DFT results

Task: estimate the r2SCAN result for tetragonal LaAlSi (space group I4₁md, #109).
Answer: mean formation energy of a set of vacancies 1.73 eV

Task: estimate the r2SCAN result for ZrSi (space group I41/amd).
Answer: mean formation energy of a set of vacancies 2.26 eV

Q: What does r2SCAN give for MgZr12Al3 (space group Im-3m)?
A: The mean formation energy of a set of vacancies is 2.40 eV.

Task: estimate the r2SCAN result for orthorhombic Lu₃Cu₃AlSi₂ (space group Cmc2₁, #36).
Answer: mean formation energy of a set of vacancies 2.05 eV

Task: estimate the r2SCAN result for ZrRuSb (space group F-43m).
Answer: mean formation energy of a set of vacancies 1.25 eV

Task: estimate the r2SCAN result for Ca3ZnGe3 (space group C2/m).
Answer: mean formation energy of a set of vacancies 0.41 eV

Task: estimate the r2SCAN result for tetragonal FeCo₄Ga₅ (space group P4/mmm, #123).
Answer: mean formation energy of a set of vacancies 0.17 eV

Task: estimate the r2SCAN result for orthorhombic TaVMo₄ (space group Cmmm, #65).
Answer: mean formation energy of a set of vacancies 3.88 eV

Task: estimate the r2SCAN result for hexagonal Ho₃Cu₃AlSi₂ (space group P6̄2m, #189).
Answer: mean formation energy of a set of vacancies 1.72 eV

Task: estimate the r2SCAN result for hexagonal Co₂TaAl (space group P6₃/mmc, #194).
Answer: mean formation energy of a set of vacancies 2.85 eV

Task: estimate the r2SCAN result for hexagonal Mn₅Ge₃ (space group P6₃/mcm, #193).
Answer: mean formation energy of a set of vacancies 1.05 eV

Task: estimate the r2SCAN result for hexagonal ZrTiMnAl₃ (space group P6₃mc, #186).
Answer: mean formation energy of a set of vacancies 2.14 eV

Q: What does r2SCAN give for monoclinic Ca₁₃Al₁₄ (space group C2/m, #12)?
A: The mean formation energy of a set of vacancies is 0.73 eV.

Q: What does r2SCAN give for inverse Heusler Mn₂CoSi?
A: The mean formation energy of a set of vacancies is 0.47 eV.

Task: estimate the r2SCAN result for tetragonal FeCo₂Al₄ (space group I4/mmm, #139).
Answer: mean formation energy of a set of vacancies 1.34 eV

Task: estimate the r2SCAN result for tetragonal YCo₂Si₂ (space group I4/mmm, #139).
Answer: mean formation energy of a set of vacancies 2.40 eV

Task: estimate the r2SCAN result for orthorhombic Sr₂PtGe₃ (space group Pmm2, #25).
Answer: mean formation energy of a set of vacancies 1.25 eV

Q: What does r2SCAN give for orthorhombic TiNiSi (space group Pnma)?
A: The mean formation energy of a set of vacancies is 2.48 eV.

Q: What does r2SCAN give for tetragonal NbRhPd₂ (space group I4/mmm, #139)?
A: The mean formation energy of a set of vacancies is 1.95 eV.

Task: estimate the r2SCAN result for cubic ScRu₂ (space group Fd3̄m, #227).
Answer: mean formation energy of a set of vacancies 2.15 eV

Task: estimate the r2SCAN result for Zr2TiMoSi2 (space group P-4m2).
Answer: mean formation energy of a set of vacancies 3.14 eV

Task: estimate the r2SCAN result for orthorhombic YHfGe₂ (space group Pmn2₁, #31).
Answer: mean formation energy of a set of vacancies 1.76 eV

Task: estimate the r2SCAN result for tetragonal WMnIr₂ (space group P4/mmm, #123).
Answer: mean formation energy of a set of vacancies 2.75 eV

Task: estimate the r2SCAN result for rhombohedral Ti₃Fe₃Al₂ (space group R3̄m, #166).
Answer: mean formation energy of a set of vacancies 2.07 eV